SrNiBN (P4/nmm); r2SCAN+rVV10; atomic volume 13.0 Å3/atom
BrCl₂Ga (Fddd); r2SCAN+rVV10; atomic volume 24.0 Å3/atom
Ni3Cu2 (R-3m); r2SCAN; atomic volume 10.8 Å3/atom
Li2Cr2O7 (P-3); r2SCAN+rVV10; atomic volume 10.9 Å3/atom